Calculated properties

Task: estimate the r2SCAN with spin-orbit coupling result for Ag40BiSb7S32 [Cm, no. 8].
Answer: overall share of the conduction edge's spins on one axis in r2SCAN 89 % and valley splitting of the valence edge in r2SCAN 0.000 meV